Computed values

ethylenediamine-assisted hydrolysis of the Si–O bond in Si(OH)₂F-OSiH₃ (SiO₂ cluster model) in aqueous solution, 1 M etchant, 3 more waters treated explicitly, associative channel
functional: LC-ωPBE-D3(BJ)/SMD//B3LYP-D4
remark: this method missed its lab check; the change with temperature is unreliable
log10 of the pseudo-first-order Eyring rate constant per bond in s⁻¹ at 80 °C and 1 mol/L etchant: 6.1

α-cristobalite SiO₂(101) surface with a single-silanol density of 4.9 nm⁻², reaction O-Zr(NMe2)3* + NH3 → O-Zr(NH2)(NMe2)2* + HNMe2 (co-reactant's ligand exchange; following O-H* + Zr(NMe2)4 → O-Zr(NMe2)3* + HNMe2; the grafted Zr is bonded to one O and one OH of the surface), 1.63 nm² surface cell
functional: rev-vdW-DF2//r2SCAN+rVV10
remark: not checked against measurements
E_ads of the unreacted molecule (negative = bound): -0.63 eV
E(separated products, best site found) − E(separated reactants): -0.02 eV

gas-phase dissociative ionization e⁻ + MoO2Cl(NMe2) → MoOCl(NMe2)⁺ + O + 2 e⁻
functional: ωB97M-V//ωB97X-D3(BJ)
remark: not checked against measurements
thermochemical threshold at 0 K: 13.77 eV

shorted parallel-plate capacitor made of (0001)-oriented WZ Zn₀.₆₇Mg₀.₃₃O and (111)-oriented, nitrogen-terminated TiN electrodes, thickness = 8 cation planes, lower-concentration cation in ordered zigzag chains, misfit strain applied to the rock-salt TiN electrodes, abrupt interfaces and a single domain assumed
functional: PBEsol on r2SCAN+rVV10 geometries
remark: the same calculation in HSE06 missed its lab check; the electrode is strained by up to 6.1%; an electrode reconstructed; a band edge is near the Fermi level in r2SCAN+rVV10, so carriers may spill into the film
electron injection barrier at the electrode from which the polarization points away: -0.02 eV
electron barrier height for polarization directed toward the interface: 0.67 eV
depth of the valence-band maximum below the electrode Fermi level (P away from the interface): 1.63 eV
φ_Bp at the interface where P points from the film into the electrode: 0.94 eV

third saddle point on the path by which water, aided by H₃PO₄, cleaves the Si–N bond of the silicon nitride model compound SiF₃-N(SiH₃)₂ in aqueous solution, 3 further explicit waters, etchant at 1 mol/L, associative path; at this point: H transfer
functional: B3LYP-D4/C-PCM
silicon–nitrogen separation along the bond to the leaving group: 1.817 Å
imaginary frequency magnitude: 1008 cm^-1

a free-standing (001) film of 6 cation layers cut from antipolar orthorhombic (Pbca) HfO2, indexed on a 10.0 × 5.2 × 5.0 Å cell, with 2 HF taken up on each face per 52 Å² cell
functional: one-shot HSE06 on r2SCAN+rVV10 orbitals and geometries
remark: not checked against measurements; sensitive to the arrangement of H; the k-mesh can miss a band edge
IP (average of both sides): 8.75 eV
E_vac − E_CBM averaged over both faces: 2.91 eV
computed energy band gap (counting any surface states): 5.8 eV

ordered In₀.₇₅Al₀.₂₅As [P4̄3m], B substituting for Al, ordered alloy
functional: r2SCAN+rVV10
Q_Bader(B), q = 0: 0.26 e

gaseous SiCl, name: chlorosilylidyne radical
functional: binary-encounter-Bethe (BEB) theory on Hartree-Fock orbitals with an ωB97M-V threshold
remark: not checked against measurements
rate coefficient for ionization by electron impact (Maxwell–Boltzmann distribution, k_BT_e = 2 eV): 6.8e-16 m³/s
rate coefficient for ionization by electron impact (Maxwell–Boltzmann distribution, k_BT_e = 3 eV): 3.5e-15 m³/s
rate coefficient for ionization by electron impact (Maxwell–Boltzmann distribution, k_BT_e = 5 eV): 1.6e-14 m³/s
rate coefficient for ionization by electron impact (Maxwell–Boltzmann distribution, k_BT_e = 10 eV): 6.5e-14 m³/s

gaseous ZrH2F, name: fluorodihydridozirconium
functional: ωB97X-D3(BJ)
Hirshfeld charge q(Zr): 0.67 e
Hirshfeld charge on each H atom: -0.20 e
Hirshfeld charge q(F): -0.27 e
integrated spin density on the Zr atom (Hirshfeld partitioning): 0.98
integrated spin density on each H atom (Hirshfeld partitioning): 0.00
integrated spin density on the F atom (Hirshfeld partitioning): 0.01

H_i defect in amorphous In-Ga-Zn oxide, cation ratio In:Ga:Zn = 3:1:1, -1 charge state, OH with O bonded to In×2 (2.12/2.28 Å), d(H···O) = 1.72 Å to the next O
functional: r²SCAN
remark: a learned potential made the glass; this method's wavenumbers just missed their lab check
O-H stretching mode frequency (harmonic): 3318 cm^-1
O-H bond length: 0.984 Å
net atomic charge of H from Bader analysis: 0.60 e

surface-hydroxylated m-ZrO₂(1̄11) (4.5 OH_br/nm²), surface Zr atom (bonded to 6 O, and to S of the adsorbate; 1.7 Å below the adsorbate-free surface's top heavy atom) beside reacted EtSH (split into C2H5S (on Zr) and H (on O)), adsorbed at an areal density of 0.75/nm²
functional: PBEsol ΔSCF on r2SCAN+rVV10 geometries
remark: its lab check passed, but had no case like this; other products may be lower; less sure for a transition metal in a compound
ΔBE(Zr 3d5/2) vs. the substrate peak: -0.20 eV

K + Pb system (two neutral atoms in free space), b = 0 trajectory on the lowest electronic state found, as a function of relative translational energy
functional: scalar-relativistic Hartree-Fock
remark: not checked against measurements
r_min at 300 eV: 0.894 Å
r_min at 1000 eV: 0.642 Å
r_min at 3000 eV: 0.4492 Å

LiPtAl₂ [Fm3̄m], after r2SCAN structural relaxation
functional: PBEsol
product of bulk resistivity and electron mean free path, ρ₀λ, for constant mean free path: 10.7 ×10⁻¹⁶ Ω m²

AlI2 adsorbed on Al-terminated Al3Ti(110)
functional: optB88-vdW//rev-vdW-DF2
remark: the same calculation in rev-vdW-DF2 missed its lab check
formation energy w.r.t. Al(s) + HI(g) + H₂(g): -3.73 eV

O_i defect in amorphous In-Ga-Zn oxide, cation ratio In:Ga:Zn = 1:2:1, at a site where it rests at charge 0 as a peroxide ion, with O bonded to Ga at 1.93 Å, Zn at 2.11 Å, and O bonded to Ga at 1.93 Å, In at 2.23 Å
functional: HISS
remark: a learned potential made the glass; not checked against measurements, and a related check on crystals missed; a single hole may be bound too weakly; one site in one model
effective correlation energy U: -0.35 eV

cleavage of the NiCl₂–PH₃ bond in gas-phase NiCl₂(PH₃)
functional: r2SCAN-D4//ωB97X-D3(BJ)
remark: not checked against measurements
dissociation energy at 0 K: 0.89 eV